{"compound": "SnSO4", "space_group": "Pnma, no. 62", "method": "LDA", "remark": "doubtful: it includes the strain energy of another functional's geometry", "E_f [eV atom⁻¹]": -1.69, "lab value": "formation enthalpy = -887 kJ/mol"}
{"compound": "ordered Ga0.25Al0.75As0.5P0.5", "space_group": "Pm, no. 6", "method": "MS2", "remark": "doubtful: it includes the strain energy of another functional's geometry", "E_f [eV atom⁻¹]": -0.59}
{"compound": "CaH2O2", "space_group": "P-3m1", "system": "sheet, 1 layer", "method": "r2SCAN+D3(BJ)", "remark": "doubtful: it includes the strain energy of another functional's geometry", "E_f [eV atom⁻¹]": -1.97}
{"compound": "TiAu2MgGe2", "space_group": "R3m, no. 160", "method": "RPBE", "remark": "doubtful: it includes the strain energy of another functional's geometry", "E_f [eV atom⁻¹]": -0.30}